At the AM05 level, Al4AgMgBa2 (space group No. 12) shows a D(E) averaged from about 0.4 eV below to about 0.4 eV above EF of 0.688 states/eV per atom.
According to HSE06, a boron substitutional on carbon in AlZrSc2C (space group No. 123) (1 of 6 replaced) has a D(E) averaged from about 0.4 eV below to about 0.4 eV above EF of 0.307 states/eV per atom.
According to r2SCAN, a nitrogen substitutional on oxygen (4-fold site) in orthorhombic gadolinium nickelate (1 of 24 replaced) has a D(E) averaged from about 0.4 eV below to about 0.4 eV above EF of 0.135 states/eV per atom, a spin polarisation near the Fermi level of 95.72 % and a maximum atom-resolved spin moment of 6.923 Bohr magnetons.
According to HISS, a neutral selenium-on-molybdenum antisite (next to 6 Se) in Mo2Ta2Se7Te (space group No. 6) (24-atom host supercell) has a D(E) averaged from about 0.4 eV below to about 0.4 eV above EF of 0.281 states/eV per atom.
According to PBEsol, a neutral vanadium-on-iron antisite in PtFeRuV (space group No. 47) (32-atom host supercell) (remark: doubtful) has a D(E) averaged from about 0.4 eV below to about 0.4 eV above EF of 0.888 states/eV per atom, a spin polarisation near the Fermi level of -15.98 %, a cell spin magnetic moment of 8.771 Bohr magnetons and a maximum atom-resolved spin moment of 1.915 Bohr magnetons.
According to rVV10, Pt2VMoSe8 (space group No. 3) has a D(E) averaged from about 0.4 eV below to about 0.4 eV above EF of 0.408 states/eV per atom, a spin polarisation near the Fermi level of -11.73 % and a maximum atom-resolved spin moment of 0.953 Bohr magnetons.
According to HISS, the neutral boron interstitial in Zn3Mg4 (space group No. 148) (28-atom host supercell) has a D(E) averaged from about 0.4 eV below to about 0.4 eV above EF of 0.261 states/eV per atom.
According to BLYP, BiTa3K2Cs2O12 (space group No. 69) has a D(E) averaged from about 0.4 eV below to about 0.4 eV above EF of 0.337 states/eV per atom.
At the HSE06 level, a tin substitutional on hafnium (15-fold site) in Hf3Se (space group No. 63) (1 of 18 replaced) shows a D(E) averaged from about 0.4 eV below to about 0.4 eV above EF of 0.475 states/eV per atom.
According to PBEsol, a bismuth substitutional on antimony (9-fold site) in Pd2Sb (space group No. 9) (1 of 12 replaced) has a D(E) averaged from about 0.4 eV below to about 0.4 eV above EF of 0.292 states/eV per atom.
According to r2SCAN+SOC, a lead substitutional on gallium in GaInIr2 (space group No. 123) (1 of 8 replaced) has a D(E) averaged from about 0.4 eV below to about 0.4 eV above EF of 0.309 states/eV per atom.
At the HSE06 level, an aluminum substitutional on gallium in Ga2Sc5Te (space group No. 69) (1 of 8 replaced) shows a D(E) averaged from about 0.4 eV below to about 0.4 eV above EF of 0.735 states/eV per atom.
At the r2SCAN level, a neutral missing nitrogen atom (next to 1 Hf and 5 Zr) in Zr3Hf2N5 (space group No. 139) (50-atom host supercell) shows a D(E) averaged from about 0.4 eV below to about 0.4 eV above EF of 0.303 states/eV per atom.
At the r2SCAN level, a neutral H interstitial in VMo2 (space group I4/mmm) (27-atom cell) shows a D(E) averaged from about 0.4 eV below to about 0.4 eV above EF of 0.515 states/eV per atom.
According to v2-sregTM, a neutral missing arsenic atom in Sc8SiAs3Te4 (space group No. 166) (32-atom host supercell) has a D(E) averaged from about 0.4 eV below to about 0.4 eV above EF of 0.463 states/eV per atom.
According to HISS, Sc5N4 (space group No. 166) has a D(E) averaged from about 0.4 eV below to about 0.4 eV above EF of 0.312 states/eV per atom.
According to r2SCAN, Cu2Ag4Au2Al (space group Cm) has a D(E) averaged from about 0.4 eV below to about 0.4 eV above EF of 0.280 states/eV per atom and a mixing energy relative to Ag4Au4Al and Cu4Ag4Al in the Cm structure of -9.256 meV per atom.
According to HSE06, a manganese substitutional on titanium in Ti2MgO4 (space group No. 141) (1 of 8 replaced) (remark: doubtful: the cell isn't fully relaxed) has a D(E) averaged from about 0.4 eV below to about 0.4 eV above EF of 0.075 states/eV per atom, a spin polarisation near the Fermi level of 99.88 %, a cell spin magnetic moment of 11 Bohr magnetons and a maximum atom-resolved spin moment of 4.393 Bohr magnetons.
At the r2SCAN+SOC level, PtRh3Y4 (space group No. 123) shows a D(E) averaged from about 0.4 eV below to about 0.4 eV above EF of 0.468 states/eV per atom.
At the v2-sregTM level, a cadmium substitutional on copper (4-fold site) in Cu4O3 (space group No. 141) (1 of 16 replaced) shows a D(E) averaged from about 0.4 eV below to about 0.4 eV above EF of 0.227 states/eV per atom, a spin polarisation near the Fermi level of 5.22 %, a cell spin magnetic moment of 6.381 Bohr magnetons and a maximum atom-resolved spin moment of 0.557 Bohr magnetons.
At the PBEsol level, La3Pt2 (space group R-3) shows a D(E) averaged from about 0.4 eV below to about 0.4 eV above EF of 0.957 states/eV per atom.
At the PBEsol level, a neutral Ga vacancy in La3Zn2Ga (space group Cmmm) (24-atom cell) shows a D(E) averaged from about 0.4 eV below to about 0.4 eV above EF of 0.971 states/eV per atom.
According to LDA, Ga2Ba3 (space group No. 127) has a D(E) averaged from about 0.4 eV below to about 0.4 eV above EF of 1.199 states/eV per atom.
According to HSE06, a neutral gallium-on-platinum antisite in GaIn8Pt3 (space group No. 221) (24-atom host supercell) has a D(E) averaged from about 0.4 eV below to about 0.4 eV above EF of 0.266 states/eV per atom.
At the PBEsol+U level, a gold substitutional on iron in cubic V2FeO4 (1 of 4 replaced) shows a D(E) averaged from about 0.4 eV below to about 0.4 eV above EF of 0.226 states/eV per atom, a spin polarisation near the Fermi level of 99.78 %, a cell spin magnetic moment of 3 Bohr magnetons and a maximum atom-resolved spin moment of 4.140 Bohr magnetons.
At the HISS level, Ca2MgCoRh (space group C2/c) shows a D(E) averaged from about 0.4 eV below to about 0.4 eV above EF of 0.376 states/eV per atom, a spin polarisation near the Fermi level of -1.89 % and a maximum atom-resolved spin moment of 2.005 Bohr magnetons.
According to r2SCAN+D3(BJ), Ta4SeS7 (space group R3m) has a D(E) averaged from about 0.4 eV below to about 0.4 eV above EF of 0.436 states/eV per atom, a modulus of rigidity (Hill average) of 25.91 GPa, an E_VRH of 65.61 GPa, a mixing energy relative to TaSe2 and TaS2 in the R-3m structure of 0.587 meV per atom and a ν_VRH of 0.266.
At the r2SCAN+rVV10 level, a boron substitutional on selenium in Ti5Se4 (space group No. 87) (1 of 12 replaced) shows a D(E) averaged from about 0.4 eV below to about 0.4 eV above EF of 0.786 states/eV per atom.
According to LDA (VWN), L12 GaFe3 (space group No. 221) has a D(E) averaged from about 0.4 eV below to about 0.4 eV above EF of 0.771 states/eV per atom, a spin polarisation near the Fermi level of -20.22 % and a maximum atom-resolved spin moment of 2.311 Bohr magnetons. When GaFe3 (Fm-3m) is measured, the ordered moment is 1.5 μB (for Fe, 298 K, site A).
At the TASK level, a platinum substitutional on rhodium (next to 8 Al and 6 Ni) in Al2NiRh (space group No. 123) (doped with 16.7% platinum) shows a D(E) averaged from about 0.4 eV below to about 0.4 eV above EF of 0.463 states/eV per atom.
At the PBEsol level, a sodium substitutional on germanium in CuAl2-type iron digermanide (1 of 16 replaced) shows a D(E) averaged from about 0.4 eV below to about 0.4 eV above EF of 0.545 states/eV per atom, a spin polarisation near the Fermi level of -27.98 %, a cell spin magnetic moment of 9.153 Bohr magnetons and a maximum atom-resolved spin moment of 1.376 Bohr magnetons.
According to r2SCAN+SOC, Ru3Nb2Ca (space group No. 123) has a D(E) averaged from about 0.4 eV below to about 0.4 eV above EF of 0.603 states/eV per atom.